optB86b-vdW predicts that GeTaS2 (space group #194) has a total magnetic moment per atom of 0.00 Bohr magnetons per atom.
r²SCAN+rVV10 predicts that Nb2NS2 (space group #164) has a total magnetic moment per atom of 0.00 Bohr magnetons per atom.
r²SCAN+U gives NiMnO2 (space group #166) a maximum magnetic moment on an individual atom of 4.20 Bohr magnetons, a μ_0M_s of 0.00 T and a ferromagnetic stabilization energy relative to the lowest competing magnetic order of -93 meV per magnetic atom.
an independent-particle absorption spectrum (r²SCAN+rVV10, shifted to HSE06's gap) predicts that AgSrTeF (space group #129) has a Δn at 589 nm of 0.068, a refractive index at 589 nm of 2.67 and a computed energy of the absorption threshold above the fundamental gap of 0.04 eV.
r²SCAN predicts that YMoGe (space group #129) has a formation energy from the elements of -0.55 eV/atom.
r²SCAN+rVV10 gives NaSb2O2Cl3 (space group #12) an atomic volume of 22.6 A^3/atom.
r²SCAN predicts that La3PdPt2Sn3 (space group #189) has an atomic volume of 24.0 A^3/atom.
r²SCAN predicts that Cs2V4O11 (space group #25) has a total magnetic moment per atom of 0.00 Bohr magnetons per atom.
r²SCAN+rVV10 gives MgGa2Br8 (space group #119) a formation energy from the elements of -1.08 eV/atom.
PBE predicts that Ba2PdZn (space group #38) has a formation energy from the elements of -0.42 eV/atom.
Boltzmann equation in PET-MAD, on a structure that the potential relaxed and DFT didn't predicts that CaBe2As2 (space group #164) (temperature: 300, grain: 50) has a mean lattice thermal conductivity κL at 300 K (BTE, machine learning potential) of 22.76 W/m-K, a κph at 300 K along the most thermally conductive direction, from the BTE using a machine learning potential (MLP) of 27.12 W/m-K, a smallest principal value of the MLIP-based BTE lattice thermal conductivity tensor at 300 K of 14.03 W/m-K, a κL,max/κL,min at 300 K (MLIP, BTE) of 1.93, an average isotopically pure lattice thermal conductivity at 300 K (BTE, machine-learning potential) of 23.07 W/m-K and a mode-averaged relative phonon linewidth ⟨Γ/ω⟩ (MLFF + BTE, 300 K) of 0.7 %.
r²SCAN's bands fitted to HSE06's (with spin-orbit coupling) gives spinel ZnGa2O4 (space group #227) (temperature: 300, bands: hse06, carriers: holes, doping: 19) an input bandgap (HSE06+SOC) of 4.40 eV.